Simulation summary

Ga5AlAs4Sb2 in #1, substitutional Pb on the Ga site (site 3 of 5), 1 out of 10 by r2SCAN+rVV10 (remark: doubtful: it includes the strain energy of another functional's geometry) -> substitution energy 1.8 eV
GaAl2Sb3 (11-20) in #156, film 10.9 angstroms in thickness by r2SCAN+rVV10 -> ionization energy 5.0 eV
graphite (C) in #194, neutral monovacancy (site 2 of 2), 36-atom supercell, referenced to the pure elements by PBE (remark: doubtful: it includes the strain energy of another functional's geometry) -> defect formation energy 7.8 eV
Hf3SnS6Se2, free-standing 2D crystal by PBEsol -> ionization energy 6.1 eV
GaAl4P3As2 in #160 by WC -> hole mass (harmonic mean over directions) 0.263 m_e
CoPt2Ni (110) in #47, film 6.4 angstroms in thickness by PBEsol -> net moment 0.9 μB/atom
LiC (010) in #71, film 12.1 angstroms in thickness by HSE06@PBE -> theoretical smallest direct gap 4.102 eV
B1 PbTe (001), film 16.4 angstroms in thickness by PBE -> ionization energy 4.6 eV; vs experiment: PbTe (Fm-3m): ionisation energy 5 eV (photoemission threshold)
ScAlN2 (110) in #123, film 4.3 angstroms in thickness by PBE -> mean distance to the nearest neighbour 2.055 Å, distance between the film's outermost nuclei 2.272 Å, shortest distance between two atoms 1.946 Å
Ti3MoSi2C6 in #5, neutral Si vacancy, 36 atoms per supercell by r2SCAN (remark: doubtful: the average over energy may be far from the value at the Fermi level itself, and can even change the other way) -> density of states within about 0.4 eV of the Fermi level 0.280 states/eV per atom
TiSn2S3Se3 in #156, neutral Se vacancy (site 3 of 3), 36 atoms per supercell by PBE+D3(BJ) (remark: doubtful: the cells may differ in a second way, such as a distortion that only some of them made, so their differences needn't come from the stated change) -> theoretical widest gap near the Fermi level 0.255 eV, theoretical gap between filled and empty levels 0.255 eV
SrCu2S2 (101) in #139, film 10.7 angstroms in thickness by r2SCAN0 -> theoretical smallest direct gap 2.642 eV
CdI2-type FeI2, neutral Fe vacancy, 24 atoms per supercell by rev-vdW-DF2 -> mean outward shift of the defect site's first shell of neighbours 0.008 Å, largest shift of a host atom 0.057 Å
2H-AgGaO2 in P63/mmc, N substituting for O, 25% N by PBEsol -> net spin moment of the cell 0.980 μB, largest spin moment on one atom 0.511 μB
GeSiN2O, (100)-oriented slab, about 10 Å thick, orientation given in the ordered crystal's axes, with phosphorus in place of the outermost nitrogen by PBE0@PBE -> ionization energy 6.7 eV
tetragonal SrHfO3 (100), film 5.8 angstroms in thickness by PBE -> ionization energy 5.3 eV
GeSeS in Ima2 by LDA (remark: doubtful: it includes the strain energy of another functional's geometry) -> energy of mixing from GeSe2 and GeS2 in the Ibam structure 3.654 meV/atom
MgZn3O4 (11-20) in #156, film 4.9 angstroms in thickness by PBEsol -> ionization energy 5.8 eV
NbC in P63/mmc, (0001) surface, 4.4 Å film by MACE-MPA-0 (machine-learned potential) -> surface energy 2.0 J/m2; vs experiment: NbC (Fm-3m): mean surface energy 2.35 J/m²
NiPt (11-20) in #166, film 6.7 angstroms in thickness by PBEsol -> work function 4.9 eV
PdAu in R-3m, Ag substituting for Au, under +0.8% of biaxial strain in the (0001) plane ({111} on the underlying cubic axes), 25% Ag by r2SCAN (remark: doubtful) -> density of states within about 0.4 eV of the Fermi level 0.520 states/eV per atom
CoCu3Sn4 in P-3m1, (10-10) surface, 10.4 Å film by PBEsol -> mean distance to the nearest neighbour 2.549 Å, distance between the film's outermost nuclei 9.113 Å, shortest distance between two atoms 2.480 Å
SnGeSi4 in #8 by PBEsol -> lattice constant a 13.22 Å, lattice constant b 3.996 Å, lattice constant c 5.662 Å, density 3.726 g/cm³, mean distance to the nearest neighbour 2.394 Å, β of the conventional cell 115.2 °
Hf3TiS8 in #10, free-standing 2D crystal, 2-layer slab by LDA -> electron affinity 5.8 eV